Calculated properties

| Formula | Space group | System | Theory | Remark | Result |
|---|---|---|---|---|---|
| monoclinic HfO₂ | - | substitutional Be on the Hf site (BeHf), ground-state configuration in each charge state | DD-r²SCAN | not checked against measurements | algebraically smallest eigenvalue of P_ij, the elastic dipole tensor, in the -2 charge state with E_F at the valence-band edge (positive if the crystal expands) -2.5 eV; P_2 (principal elastic dipole components ordered P_1 ≤ P_2 ≤ P_3, positive = expansive), q = -2, E_F = E_VBM 4.9 eV; maximum eigenvalue of the elastic dipole tensor P_ij for q = -2 and E_F = E_VBM (positive = expansive) 12.2 eV |
| 4H-SiC | P63mc | vacancy of C, in its lowest form at each charge | r²SCAN | not checked against measurements | algebraically smallest eigenvalue of P_ij, the elastic dipole tensor, in the +1 charge state with E_F at the valence-band edge (positive if the crystal expands) -4.9 eV; P_2 (principal elastic dipole components ordered P_1 ≤ P_2 ≤ P_3, positive = expansive), q = +1, E_F = E_VBM -4.7 eV; maximum eigenvalue of the elastic dipole tensor P_ij for q = +1 and E_F = E_VBM (positive = expansive) 6.1 eV |